First-principles data

At the rev-vdW-DF2//r²SCAN+rVV10 level, SiCl$_{4}$/fluorinated rutile-SnO$_{2}$(110) (F_t 4.7 nm⁻², F_br 4.7 nm⁻²) (adsorbed as the whole molecule, 0.78 per square nanometre) (remark: not checked against measurements; depends on the slab's thickness; at best metastable, as a reacted form is lower in r2SCAN+rVV10) shows a binding energy to the surface (negative if bound) of -0.35 eV.

According to HSE06, a C atom (bonded to 3 Si at 1.78 to 1.79 Å; 0.0 Å from the defect's centre; 0.8 Å into the 4H-SiC from the interface at the C face (000-1) of 4H-SiC) at a C dangling bond (backed by three Si) (charge -1; 0.8 Å into the 4H-SiC from the interface at the C face (000-1) of 4H-SiC) in a stack of SiO$_{2}$/4H-SiC stack with (0001) and (000-1) interfaces (model 3) (remark: one small model of the interface) has a net charge on C from ground-state IAO population analysis of -1.20 e.

At the HSE06 on r²SCAN geometries level, an extra Al atom in organosilicate glass (SiCOH) with two methyl groups to three Si (charge +1, mean over cells) (remark: not checked against measurements; the glass is a bond-switching model; charge or spin leaves the guest in some cells; a lower path may be missing) shows a barrier for 10 Å migration out of its deepest site of 3.57 eV.

At the r²SCAN+rVV10 level, a freestanding ZrO$_{2}$ membrane with (101) faces and 5 cation layers, derived from the tetragonal P42/nmc polymorph (1 adsorbed HCl per face per 45 Å² surface unit cell, indices based on a 3.6 × 3.6 × 5.2 Å unit cell) (remark: not checked against measurements; sensitive to the arrangement of H; the k-mesh can miss a band edge) shows an electron affinity measured from the bulk E$_{C}$ to the mean of the two surface vacuum levels of 3.55 eV.

According to r2SCAN, off-center Ti on the Si site in ZrSi$_{2}$ (space group #63) (4c Si position, closest atom Si at 2.39 Å) has a point-defect relaxation volume from a 216-site supercell calculation of 5.9 Å3, a separation between the defect atom and its nearest Si neighbour of 2.69 Å, a Ti defect-atom offset from the site center, Δr of 0.85 Å and a Bader charge of the Ti defect atom of 0.90 e.

At the PBEsol + defect scattering theory level, a $\mathrm{Cl_{i}}$ center in Ti$_{5}$Si$_{3}$ (space group #193) (remark: not checked against measurements; only the initial slope, as a whole at.% may add far less) shows a Δρ$_{0}$,avg/c in the dilute limit of 25.9 μΩ cm per at.%.

According to RPBE//rev-vdW-DF2, Ir(CH$_{2}$CCH$_{2}$)(CO)$_{3}$* → Ir(CO)$_{3}$* + CH$_{2}$CCH$_{2}$* on Ir(111) (remark: this method puts whole depositions too far uphill) has a Δ$_{r}$E for separately adsorbed species of -0.48 eV.

According to r²SCAN+rVV10//rev-vdW-DF2, the reaction SiBrN(CH3)2* → N(CH3)2* + SiBr* on Si-terminated Mo3Si(110) (remark: the same calculation in rev-vdW-DF2 missed its lab check) has a forward activation barrier from the adsorbed reactant of 0.72 eV.

According to r2SCAN, a $\mathrm{Ca_{In}}$ center in ZnInGaO$_{4}$ (space group #160) (ordered structure, -1 charge state) has a distance of the calcium atom from its nominal lattice position of 0.05 Å.

At the RPBE//rev-vdW-DF2 level, the reaction Ru(acac)3(g) + 9 O2(g) → Ru(s) + 9 CO2(g) + 6 CO(g) + 21/2 H2(g) (acac: acetylacetonate) (remark: this method missed its lab check, putting depositions too far uphill) shows a ZPE-uncorrected reaction energy (electronic energies only) of -27.98 eV, a Gibbs free energy of reaction at 200 °C and 1 bar partial pressure of each gas of -39.99 eV, a Gibbs free energy of reaction at 300 °C and 1 bar partial pressure of each gas of -42.02 eV and a Gibbs free energy of reaction at 400 °C and 1 bar partial pressure of each gas of -44.08 eV.

According to rev-vdW-DF2, the formation of C* and O* from CO* on the Rh(211) facet with O preadsorbed at an areal density of 7.5 nm⁻² (periodic surface cell of 1.07 square nanometres) (remark: the layer rearranges into a higher form than its reference, and a lower one may exist; the barrier may be too low, as DFT didn't follow the whole path) has a TS C···O distance (bond cleavage) of 2.26 Å, a magnitude of the TS imaginary frequency with the slab atoms held fixed of 115 cm⁻¹, a Q$_{ads}$^TS (Bader, net) of -0.90 e and a zero-point energy correction to the forward activation energy of -0.04 eV.

According to HSE06-D3(BJ)//r²SCAN+rVV10, the reaction Ge2H6(g) → GeH3* + GeH3* (dissociative adsorption; GeH3 goes to the Si rest atom and GeH3 to the Si adatom) at an adatom and the nearest rest atom (bare Si and bare Si) on clean Si(111)-(2×2) with adatoms (1.54 nm² simulation cell) (remark: not checked against measurements) has an adsorption energy before reaction (negative if bound) of -0.58 eV and a reaction energy relative to the separated reactants of -2.47 eV.

At the r²SCAN ΔSCF level, the $\mathrm{O_{i}}$-$\mathrm{P_{Si}}$ complex in α-quartz SiO$_{2}$ (space group #154) (charge +1, atom: O with 1 O at 1.47 Å and 1 P at 1.58 Å, part of the defect) (remark: such values missed their lab check) shows an initial-state O 1s binding-energy shift with respect to the pristine crystal of 3.91 eV.

According to RPBE//rev-vdW-DF2, CHNH$_{2}$* dissociation to CHNH* + H* on the CoAl(110) surface exposing both Al and Co has a forward activation barrier from the adsorbed reactant of 0.84 eV.

At the r2SCAN level, S at the coincidence interface of Ir(111) with O-terminated α-quartz SiO2(0001) (most stable interstitial site, one solute atom per 0.83 nm², matched at 13:4 surface cells, rotated by 13.9°, SiO2 strained by -0.4% and -0.4%) (remark: not checked against measurements; an idealized interface, with no sites tried inside the SiO2; the partner has distorted) shows a segregation energy ΔE$_{seg}$ from a bulk Ir substitutional site (negative if bound) of -2.97 eV.

According to one-shot HSE06 on r²SCAN+rVV10 orbitals and geometries, an unsupported ultrathin film of rutile-phase GeO$_{2}$ (P42/mnm) consisting of 3 cation planes parallel to (101) (nothing adsorbed on either face) (remark: not checked against measurements; it may have no barrier to the lower form; only metastable) has a surface energy σ (mean of both faces) of 1.59 J/m^2 and a total energy minus that of the bulk rutile (P42/mnm) phase of 767.2 meV per cation.

According to r²SCAN+rVV10, one NO molecule in fluorosilicate glass (SiOF) with 7% F (modelled as Si36F8O68) (at one cell's bottleneck, in a ring of 7 Si and 7 O atoms, centred 2.09 Å from the nearest atom of the undisturbed glass, closest contact O to O 2.61 Å) (remark: not checked against measurements; the glass is a bond-switching model; the search can miss sites where the gas takes an electron or reacts) has a gas permeation barrier, taken as the maximum insertion energy along the easiest path through the glass with respect to the free gas of 0.38 eV, a migration barrier from the lowest-energy site to the highest saddle point on the most favorable path through the glass of 0.65 eV and a permeation-barrier zero-point correction ΔE$_{ZPE}$ of 0.05 eV.

At the PBE0-D3(BJ)//ωB97X-D3(BJ) level, the gas-phase dissociative ionization e⁻ + Ta(CH2Ph)Cl4 → Ta(CH2Ph)Cl3⁺ + Cl + 2 e⁻ (remark: not checked against measurements) shows a 0 K thermochemical threshold energy of 10.04 eV.

At the optB88-vdW//rev-vdW-DF2 level, Al(Me-amd)Cl$_{2}$ on Al$_{3}$Sc(111), mixed Al/Sc termination (Me-amd: N,N'-dimethylacetamidinate) (remark: the same calculation in rev-vdW-DF2 missed its lab check; a pose with a barely broken bond is lower; some starts fell apart, so it may be short-lived) shows a ΔE$_{ads}$ (negative for stable adsorption) of -1.58 eV and an E$_{f}$ [Al(s)/CH$_{4}$(g)/NH$_{3}$(g)/HCl(g)/H$_{2}$(g) references] of -0.98 eV.

At the DD-PBE0 on HSE06 geometries level, a $\mathrm{V_{Sr}}$ center in tetragonal SrTiO$_{3}$ (space group #140) (charge -1, spin 1/2, about C1 symmetry, nucleus: O with 2 Ti at 2.08 to 2.09 Å and 2 Sr at 2.72 to 2.78 Å, with the most spin) (remark: this charge is never the stable one; some of the distortion may be the host's own) shows a ¹⁷O A$_{iso}$ of -39.2 MHz, a ¹⁷O anisotropic hfi parameter (A∥ − a)/2 of -116 MHz, a ¹⁷O quadrupolar coupling constant C$_{Q}$ of -13.5 MHz and a N↑ − N↓ in the atom's Voronoi cell of 0.785 electrons.

At the r²SCAN+rVV10 level, wurtzite GaN(0001) sandwiched between short-circuited N-terminated WN(0001) electrodes (monodomain film of 8 cation layers, abrupt interfaces, WN in the NiAs structure strained to match it, layer 1 at the tail of the polarization vector) (remark: not checked against measurements; an electrode reconstructed) shows a layer-averaged cation Bader charge (cation layer 1) of 1.59 e, a layer-averaged cation Bader charge (cation layer 2) of 1.61 e, a layer-averaged cation Bader charge (cation layer 3) of 1.62 e, a layer-averaged cation Bader charge (cation layer 4) of 1.62 e, a layer-averaged cation Bader charge (cation layer 5) of 1.62 e and a layer-averaged cation Bader charge (cation layer 6) of 1.62 e.

At the optB88-vdW//rev-vdW-DF2 level, Cu(P(CH3)3)(acac) adsorbed on Al-terminated θ-CuAl2(001) (acac: acetylacetonate) (remark: the same calculation in rev-vdW-DF2 missed its lab check on binding energies; a bond is so stretched that an adsorbate may be little more than its pieces) shows an adsorption Gibbs free energy ΔG$_{ads}$(T, p) at T = 200 °C and p = 10 Pa, harmonic approximation of -2.38 eV, an adsorption Gibbs free energy ΔG$_{ads}$(T, p) at T = 300 °C and p = 10 Pa, harmonic approximation of -2.05 eV and an adsorption Gibbs free energy ΔG$_{ads}$(T, p) at T = 400 °C and p = 10 Pa, harmonic approximation of -1.72 eV.

According to LAK on r²SCAN geometries, an O atom (neighbours Ga at 1.85 Å (which has 3 O), Ga at 1.87 Å (5 O), Ga at 1.99 Å (6 O); 2.9 Å from the defect) at an O vacancy holding one H (charge 0; as H on metal; the missing O was bonded to 3 Ga; nearest metals Ga at 1.6 Å, Ga at 1.8 Å, Ga at 2.0 Å, Ga at 3.2 Å and Ga at 3.4 Å) in Ga$_{2}$O$_{3}$ (amorphous) (remark: not checked against measurements; a learned potential made the glass; this form is never the stable one in HSE06) has a ¹⁷O isotropic hyperfine coupling constant of -54.2 MHz, a ¹⁷O hyperfine principal value (smallest in magnitude) of -41.7 MHz, an intermediate-magnitude principal value of the ¹⁷O hyperfine tensor of -42.0 MHz and a largest-magnitude principal value of the ¹⁷O hyperfine tensor of -78.8 MHz.

At the a collision-limit estimate on ωB97M(2)//PBE0-D3(BJ) with Lindemann falloff level, the gas-phase reaction TaH3Cp2 → TaHCp2 + H2 (remark: not checked against measurements; the products need a change of spin) shows a log10 of the upper limit to the rate constant in s⁻¹ at 300 °C in 100 Pa of N$_{2}$ of 5.0.

At the r²SCAN+rVV10 on rescaled PBEsol geometries level, brittle cleavage along a (0001) sheet of Ni solutes occupying Co lattice sites in Co (space group #194) (nickel sheet concentration 4.78/nm², equivalent to 1 in every 4 primitive planar cells, neutral supercell, split at an interlayer distance of 1.98 Å) (remark: the same calculation in PBEsol missed its lab check) shows an E$_{seg}$ per Ni atom (bulk → relaxed cleavage surface, negative values weaken cohesion) of 0.01 eV and a relative change in relaxed cleavage energy compared with the pristine crystal of 0.1 %.

At the collision-limit rate theory on r²SCAN-D4//ωB97X-D3(BJ) level, the bimolecular gas-phase exchange TaI5 + AlCl3 → TaClI4 + AlCl2I (remark: not checked against measurements; no saddle was found, and the real rate may be far lower) shows a log10 of the upper-bound bimolecular rate constant in cm³/(molecule·s) at 100 °C (high-pressure limit) of -9.7, a log10 of the upper-bound bimolecular rate constant in cm³/(molecule·s) at 200 °C (high-pressure limit) of -9.6, a log10 of the upper-bound bimolecular rate constant in cm³/(molecule·s) at 300 °C (high-pressure limit) of -9.6 and a log10 of the upper-bound bimolecular rate constant in cm³/(molecule·s) at 400 °C (high-pressure limit) of -9.6.

At the G0W0 from r²SCAN + r²SCAN relaxation energies level, a $\mathrm{Pd_{Mg}}$ center in MgO (space group #225) (remark: less sure for a partly filled d or f shell; the host's gap may be too narrow; not converged with the cell's size; not checked against measurements) shows an ε(+/2+) − E$_{v}$ of 2.34 eV.

At the RPBE//rev-vdW-DF2 level, the reaction Si3H8* + Cl* → SiH3SiH2SiH2* + HCl* on Si-terminated C54-TiSi2(111) precovered with 10.3 Cl per nm² (periodic surface cell of 1.36 square nanometres) (remark: the layer has a lower arrangement that the search missed; the barrier may be too high, as the path starts above the reactants' lowest state; the surface itself rearranges; may include a further rebuilding of the surface; it binds differently on the clean surface) shows a change in apparent activation energy relative to the clean surface, both measured from the gas phase of 2.96 eV.

At the PW6B95-D3(BJ)//ωB97X-D3(BJ) level, the pre-reaction complex of the gas-phase silylation InCl$_{3}$ + SiHCl$_{3}$ → In(SiCl$_{3}$)Cl$_{2}$ + HCl (calculated as a singlet) (remark: not checked against measurements) shows an enthalpy at 298 K with respect to the infinitely separated reactants of -29.3 kJ/mol.

At the r²SCAN-D4//ωB97X-D3(BJ) level, the reaction MnH(CO)(g) + e⁻ → Mn(CO)(g) + H⁻(g) (remark: not checked against measurements; a ligand is only loosely held, with no true bond) shows a 0 K thermochemical threshold energy of 2.47 eV.

At the r²SCAN+rVV10 level, a polar Pca2_1 Hf$_{0.5}$Zr$_{0.5}$O$_{2}$(001) slab between the (110) faces of two platinum electrodes shorted together (8 cation planes thick, ordered alloy, fcc Pt strained to fit the film, abrupt single-domain model, polarization counted from cubic fluorite, polarized from bottom to top, with one O vacancy in the outermost layer at the bottom interface, one per 79 Å², neutral cell, planes counted from the interface that the polarization points away from) (remark: not checked against measurements; the electrode is strained by up to 5.7%; an electrode reconstructed) shows a Fermi-level density of states of cation layer 7 of 0.0031 per eV per cation and a Fermi-level density of states of cation layer 8 of 0.039 per eV per cation.

At the optB88-vdW//rev-vdW-DF2 level, the reaction Al(C2H5)2(acac)* → Al(C2H5)2* + acac* on Al-terminated RuAl(100) (acac: acetylacetonate) (remark: the same calculation in rev-vdW-DF2 missed its lab check; only an estimate, as no saddle converged) shows a forward activation barrier from the adsorbed reactant of 1.87 eV and a transition-state energy relative to the gas-phase reactant of -1.03 eV.